gas-phase reaction e + HfCl2(OH)2 → HfCl(OH)2 + Cl⁺ + 2e; r²SCAN-D4//ωB97X-D3(BJ) (remark: not checked against measurements); thermodynamic energy threshold E_thr at 0 K: 18.34 eV
the gas-phase dissociative ionization e⁻ + HfCl(OMe) → HfCl⁺ + OCH3 + 2 e⁻; B2GP-PLYP-D3(BJ)//ωB97X-D3(BJ) (remark: not checked against measurements; the spin-orbit correction may lower a closed shell slightly too much); thermodynamic energy threshold E_thr at 0 K: 12.48 eV
the gas-phase dissociative ionization e⁻ + benzotriazole → C6H4N3 (SMILES c1ccc2c(c1)[N]N=N2) + H⁺ + 2 e⁻; B2GP-PLYP-D3(BJ)//ωB97X-D3(BJ) (remark: this method's mean absolute error is over its lab check's limit; spin-contaminated); thermodynamic energy threshold E_thr at 0 K: 18.18 eV
fragmentation of an isolated TiCl3(OH) molecule into TiCl3⁻ and OH upon electron attachment; r²SCAN-D4//ωB97X-D3(BJ) (remark: not checked against measurements); thermodynamic energy threshold E_thr at 0 K: 2.74 eV
electron-impact ion-pair formation from gas-phase CH2FCHF2 giving CH2FCHF⁺ and F⁻, parent molecule: 1,1,2-trifluoroethane; ωB97M-V//ωB97X-D3(BJ) (remark: not checked against measurements); thermodynamic energy threshold E_thr at 0 K: 10.13 eV
the gas-phase ion-pair formation e⁻ + SiF(OSiH3) → Si(OSiH3)⁺ + F⁻ + e⁻; r²SCAN-D4//ωB97X-D3(BJ) (remark: not checked against measurements); thermodynamic energy threshold E_thr at 0 K: 9.59 eV
gas-phase dissociative ionization e⁻ + MoCpH(CO)2 → MoCp(CO)2⁺ + H + 2 e⁻; r²SCAN-D4//ωB97X-D3(BJ) (remark: not checked against measurements; a ground state's spin is unsure); thermodynamic energy threshold E_thr at 0 K: 9.69 eV
the gas-phase ion-pair formation e⁻ + butyrolactone → C4H5O2⁺ (SMILES O=C1[CH]CCO1) (rearranged) + H⁻ + e⁻, parent molecule: γ-butyrolactone; PBE0-D3(BJ)//ωB97X-D3(BJ) (remark: not checked against measurements); thermodynamic energy threshold E_thr at 0 K: 11.73 eV
gas-phase dissociative ionization e⁻ + ZrCl2(NMe2)2 → ZrCl2(NMe2) + NMe2⁺ + 2 e⁻; PBE0-D3(BJ)//ωB97X-D3(BJ) (remark: not checked against measurements; a ground state's spin is unsure; the ion is taken intact, though it has a lower isomer); thermodynamic energy threshold E_thr at 0 K: 12.37 eV
gas-phase dissociative ionization e⁻ + nBuSH → CH2CH2SH⁺ (rearranged) + C2H5 + 2 e⁻, parent molecule: 1-butanethiol; PBE0-D3(BJ)//ωB97X-D3(BJ) (remark: not checked against measurements); thermodynamic energy threshold E_thr at 0 K: 10.24 eV
the gas-phase dissociative ionization e⁻ + BMe(OtBu) → BMe⁺ + OtBu + 2 e⁻; r²SCAN-D4//ωB97X-D3(BJ) (remark: not checked against measurements); thermodynamic energy threshold E_thr at 0 K: 13.31 eV
gas-phase dissociative ionization e⁻ + Se(iPr) → Se⁺ + iPr + 2 e⁻; CCSD(T)//ωB97X-D3(BJ) (remark: not checked against measurements); thermodynamic energy threshold E_thr at 0 K: 12.12 eV
gas-phase dipolar dissociation e⁻ + CoCl2(OH2) → CoCl2⁻ + H2O⁺ + e⁻; B2GP-PLYP-D3(BJ)//ωB97X-D3(BJ) (remark: not checked against measurements; spin-contaminated); thermodynamic energy threshold E_thr at 0 K: 10.49 eV
gas-phase dissociative ionization e⁻ + SiF(NHMe) → SiF⁺ + NHMe + 2 e⁻; B2GP-PLYP-D3(BJ)//ωB97X-D3(BJ) (remark: not checked against measurements); thermodynamic energy threshold E_thr at 0 K: 11.71 eV
gas-phase electron-impact dissociative ionization e + SnHCl3 → SnHCl2⁺ + Cl + 2e; r²SCAN-D4//ωB97X-D3(BJ) (remark: not checked against measurements); thermodynamic energy threshold E_thr at 0 K: 11.99 eV
the gas-phase dissociative electron attachment e⁻ + SnPhCl3 → SnPhCl2⁻ + Cl; ωB97M-V//ωB97X-D3(BJ) (remark: not checked against measurements); thermodynamic energy threshold E_thr at 0 K: 0.45 eV
gas-phase ion-pair formation e⁻ + ZnCl2(SMe2) → ZnCl(SMe2)⁺ + Cl⁻ + e⁻; PBE0-D3(BJ)//ωB97X-D3(BJ) (remark: not checked against measurements); thermodynamic energy threshold E_thr at 0 K: 6.98 eV
gas-phase dissociative electron attachment e⁻ + i-C3F7CN → i-C3F7 + CN⁻, parent molecule: heptafluoroisobutyronitrile; ωB97M-V//ωB97X-D3(BJ) (remark: not checked against measurements); thermodynamic energy threshold E_thr at 0 K: 0.73 eV
gas-phase dissociative ionization e⁻ + InMe(OSiMe3) → InMe⁺ + OSiMe3 + 2 e⁻; r²SCAN-D4//ωB97X-D3(BJ) (remark: not checked against measurements); thermodynamic energy threshold E_thr at 0 K: 9.97 eV
the gas-phase dissociative ionization e⁻ + RuCl2Br2 → RuCl2Br⁺ + Br + 2 e⁻; B2GP-PLYP-D3(BJ)//ωB97X-D3(BJ) (remark: not checked against measurements; a ground state's spin is unsure); thermodynamic energy threshold E_thr at 0 K: 11.39 eV
the gas-phase dissociative ionization e⁻ + SiEtF3 → SiF3⁺ + C2H5 + 2 e⁻; ωB97M-V//ωB97X-D3(BJ) (remark: not checked against measurements); thermodynamic energy threshold E_thr at 0 K: 13.24 eV
the gas-phase dissociative ionization e⁻ + SiBr3I → SiBr2I + Br⁺ + 2 e⁻; PBE0-D3(BJ)//ωB97X-D3(BJ) (remark: not checked against measurements); thermodynamic energy threshold E_thr at 0 K: 15.37 eV
the gas-phase dissociative electron attachment e⁻ + Te(SH) → Te + SH⁻; ωB97M-V//ωB97X-D3(BJ) (remark: not checked against measurements); thermodynamic energy threshold E_thr at 0 K: 0.00 eV
gas-phase ion-pair formation e⁻ + InMe3 → InMe2⁺ + CH3⁻ + e⁻; B2GP-PLYP-D3(BJ)//ωB97X-D3(BJ) (remark: not checked against measurements); thermodynamic energy threshold E_thr at 0 K: 8.46 eV